First-principles data

Calculations on K2CuGeBr5 in No. 36 with r2SCAN+rVV10 yield an E(VB) − E(VB−1) of 0.00 eV.

Calculations on Sc2Fe3Ir in No. 194 with r2SCAN yield an ε′(633 nm) of -6.3 and an optical dielectric constant (imaginary part, 633 nm) of 20.

Calculations on Ti5Ta2Co2Zn in No. 127 with r2SCAN yield an Im ε_inter at ħω = 0.5 eV of 77, an Im ε_inter at ħω = 0.75 eV of 45, an Im ε_inter at ħω = 1 eV of 37, an Im ε_inter at ħω = 1.25 eV of 30, an Im ε_inter at ħω = 1.5 eV of 30 and an Im ε_inter at ħω = 2 eV of 25.

Calculations on Sc8In2Ga in No. 71 with r2SCAN yield a saturation magnetization of 0.23 T and a spin polarisation P(E_F) of 35 %.